First-principles data

Sr2MoO5 in Pnma by DFT (r2SCAN) => ΔH_f -2.8 eV per atom
BaCa2LaMnFeNb2O12 in Cc by r²SCANh => theoretical direct gap E_g^dir 1.92 eV, crystallographic density D_x 5.52 g/cc, decomposition energy (negative if stable) 31 meV/atom
(0001) Mn3PtGa2 surface in P-6m2 by DFT (r2SCAN) => specific surface energy 1.2 J/m2
α-MoSi2 in I4/mmm by DFT (PBEsol) => ΔH_f -0.6 eV per atom; vs experiment: formation enthalpy -31.48 kcal/mol, or -0.455 eV/atom (298 K)
Ni2TaSi in Pnma by DFT (r2SCAN) => net spin moment 0.0 μB per atom
Pt2ZrSe4 in P-3m1 by r²SCAN+rVV10 => crystallographic density D_x 8.55 g/cc, decomposition energy (negative if stable) 50 meV/atom, energy of cohesion 5.00 eV per atom, total DOS at the Fermi energy 0.30 per eV per atom
Sr2AlIrS5 in P-1 by DFT (r2SCAN) => crystallographic density D_x 4.11 g/cc, decomposition energy (negative if stable) 147 meV/atom, energy of cohesion 4.71 eV per atom, total DOS at the Fermi energy 0.11 per eV per atom
BeAlBO4 in Pnma by DFT (r2SCAN) => ΔH_f -2.7 eV per atom
Sr3TaO5 in P63/m by DFT (r2SCAN) => atomic volume 16 A^3/atom
Sr2CoGaO5 in Cc by r²SCAN+U => shear modulus μ 55 GPa, tensile modulus 142 GPa
Cu5O4F in P1 by DFT (r2SCAN) => site magnetic moment (max.) 0.61 μ_B, FM stabilisation energy against the most favourable competing order -46 meV per magnetic atom
Sr2AgCdSnBi in P3m1 by r²SCAN+rVV10 => crystallographic density D_x 6.96 g/cc, decomposition energy (negative if stable) 15 meV/atom, energy of cohesion 3.07 eV per atom, total DOS at the Fermi energy 0.01 per eV per atom
Mn3ReN4 in P-43m, double counting: following, kelvin: 600 by r²SCAN+DMFT at 600 K, paramagnetic => DMFT-calculated electronic gap of the paramagnet 0.0 eV, largest single-axis instantaneous local moment from dynamical mean-field theory 4.27 μ_B
Cr2Ga3Si in P4/mmm by DFT (r2SCAN) => atomic volume 16 A^3/atom
Cu2RuO4 in P-1 by DFT (r2SCAN) => atomic volume 10 A^3/atom
Zr2Ge3 in Fdd2 by DFT (r2SCAN) => atomic volume 19 A^3/atom
Fr5InTe4 in C2 by hybrid DFT (HSE06) => theoretical direct gap E_g^dir 2.04 eV
AgBI4 in Cmcm by derived from r²SCAN and from the RPA on the volume (on r²SCAN's orbitals) => RPA contraction 4.2 %
Cu3ZrO4 in C2/c by DFT (r2SCAN) => site magnetic moment (max.) 0.61 μ_B, μ_0M_s 0.00 T, FM stabilisation energy against the most favourable competing order -3 meV per magnetic atom
PbGeAs2 in I-42d, start: HSE06 by G0W0@HSE06 with spin-orbit coupling => G₀W₀ margin of the topological class 1.59 eV, E_inv (G0W0, negative for inverted bands) 1.59 eV, persistent inversion energy in the single-shot GW approximation 1.59 eV
MgMnF6 in R-3 by DFT (r2SCAN) => ΔH_f -3.1 eV per atom
Ag2AlBO4 in Pca21 by DFT (r2SCAN) => theoretical energy gap 1.4 eV
Ti8Rh7Bi8 in F-43m by r²SCAN+rVV10 => atomic volume 20 A^3/atom
CaMnO(SeO3) in R-3 by r²SCAN+U => ΔH_f -2.0 eV per atom